Computed values

## perovskite GdScO3, (001) film at -3% biaxial strain, space group P21/m
r2SCAN+rVV10 results
remark: not checked against measurements
mean distance between gadolinium and its coordinating neighbours: 2.344 Å
minimum bond length around Gd: 2.222 Å
effective coordination number (ECoN) of Gd: 6.2
maximum Gd displacement from the ideal position: 0.38 Å
mean distance between scandium and its coordinating neighbours: 2.069 Å
minimum bond length around Sc: 2.030 Å